DFT results

Crystal, Symmetry, Case, expt., Method, Remark, Result
Na2YTlBr6, "R3, #146", -, -, LDA, -, theoretical max. energy gap near EF 3.675 eV; theoretical energy gap between occupied and unoccupied states 3.675 eV
bowieite (dirhodium trisulfide), -, -, formation enthalpy -262.8 kJ/mol (298 K), HSE06, doubtful: it includes the strain energy of another functional's geometry, formation energy -0.71 eV atom⁻¹
Pt2Ni2GeTi, "P4mm, #99", -, -, PBEsol, "doubtful: the average over energy may be far from the value at the Fermi level itself, and can even change the other way", density of states N(E) averaged over approximately EF ± 0.4 eV 0.448 states/eV per atom
Li2CoGeS4, Pc, "As substituting for S (site 1 of 4), 1 in 16", -, r²SCAN+rVV10, doubtful: it includes the strain energy of another functional's geometry, energy of substitution 2.55 eV
K2TiFeO6, "P4mm, #99", "substitutional niobium impurity at the titanium site, site fraction 1/4", -, r2SCAN, -, lattice parameter a 3.625 Å; unit-cell parameter c 10.53 Å; mean distance between the dopant and its 5 nearest neighbours 1.912 Å; lattice volume change on a per-atom basis 0.262 %
ordered Ga0.8Al0.2N, "Imm2, #44", "substitutional arsenic impurity at the nitrogen site (next to 4 Ga), site fraction 1/25", -, MACE-MPA-0+D3(BJ) (machine-learned potential), -, energy of substitution 3.60 eV
Y3Ni8Ag, R3m, "Sr substituting for Y (next to 12 Ni and 4 Y), 1 in 9", -, PET-MAD-S 1.6 (machine-learned potential), -, energy of substitution 1.52 eV
Ga6PSb5, "Pmm2, #25", -, -, r2SCAN, -, lattice parameter a 4.255 Å; b 12.80 Å; unit-cell parameter c 5.997 Å
WSb2S, "C2/m, #12", -, -, r²SCAN+SOC, doubtful: it includes the strain energy of another functional's geometry, formation energy -0.28 eV atom⁻¹
BaSi4O9, "P-6c2, #188", -, -, optB86b-vdW, doubtful: it includes the strain energy of another functional's geometry, formation energy -3.04 eV atom⁻¹
HfTi2GeO8, Cm, "Bi substituting for Ti (5-fold site), 1 in 6", -, AM05, doubtful: it includes the strain energy of another functional's geometry, energy of substitution 7.05 eV
NbMo2ReS8, "Pmm2, #25", -, -, rVV10, -, density of states N(E) averaged over approximately EF ± 0.4 eV 0.434 states/eV per atom
Ca3Ni2Zn2Sb4, P-3m1, "Al substituting for Zn, 1 in 6", -, LDA, doubtful: it includes the strain energy of another functional's geometry, energy of substitution -0.51 eV
VSn2, -, "(0001)-oriented slab, ≈7 Å thick, Sn → Pb substitution at the outermost Sn sites", -, PBEsol+DMFT, -, largest screened d-shell local moment in the paramagnetic phase 3.151 μ_B; max. instantaneous d moment 3.415 μ_B
In7Te10, R32, -, -, PET-OMat-S (machine-learned potential), -, formation energy -0.33 eV atom⁻¹
ZrTeS4, -, "substitutional selenium impurity at the sulfur site (next to 2 Te and 1 Zr) in a sheet, site fraction 1/48", -, HSE06, "doubtful: the cells may differ in a second way, such as a distortion that only some of them made, so their differences needn't come from the stated change", electron affinity χ 4.57 eV
LuCu6O8, "Fm-3m, #225", -, -, HSE06, -, formation energy -0.95 eV atom⁻¹
Pd2AsTe, "P2_1/c, #14", "(010) surface plane, 12.9 Å thin film", -, r2SCAN, -, E_vac − EF 5.05 eV
Pb2CdI6, "P-31m, #162", -, -, HSE12, -, theoretical minimum direct band gap 3.552 eV
LaIrZn, "P-6m2, #187", "(11-20) surface plane, 4.3 Å thin film", -, HSEsol, doubtful, density of states N(E) averaged over approximately EF ± 0.2 eV 0.279 states/eV per atom
BaPd2Ge, "P6_3/mmc, #194", -, -, PET-OMat-S (machine-learned potential), -, lowest ω_opt(Γ) (< 0 if imaginary) 25.54 cm^-1
In3Sb2, P-3m1, "(10-10) surface, 4.2 Å film", -, r²SCAN+SOC, doubtful, density of states N(E) averaged over approximately EF ± 0.2 eV 0.635 states/eV per atom
Sn2ZrF8, "C2/m, #12", -, -, r²SCAN+rVV10, doubtful: it includes the strain energy of another functional's geometry, formation energy -3.15 eV atom⁻¹
RuPt4, "I4/m, #87", "neutral hydrogen at an interstitial site, 30-atom host supercell", -, r2SCAN, -, largest displacement of a host atom 0.047 Å